Calculated properties

When Nb impurity in AlRh in No. 221 (element-rich limits at μi = μi(pure element) or where a vacancy formation energy reaches zero, other compounds neglected) is calculated with PBEsol on r²SCAN geometries (remark: the same calculation in r2SCAN missed its lab check; this route is in doubt), the activation energy for Rh-vacancy-mediated diffusion at equilibrium under Rh-rich conditions, referenced to the most stable site is 8.34 eV and the equilibrium activation energy for diffusion by the Rh vacancy mechanism, relative to its most stable site (Al-rich limit) is 3.46 eV.

When Fe impurity in RhSi in No. 62 (element-rich limits at μi = μi(pure element) or where a vacancy formation energy reaches zero, other compounds neglected) is calculated with PBEsol on r²SCAN geometries (remark: the same calculation in r2SCAN missed its lab check; this route is in doubt), the activation energy for Rh-vacancy-mediated diffusion at equilibrium under Rh-rich conditions, referenced to the most stable site is 5.55 eV and the equilibrium activation energy for diffusion by the Rh vacancy mechanism, relative to its most stable site (Si-rich limit) is 3.78 eV.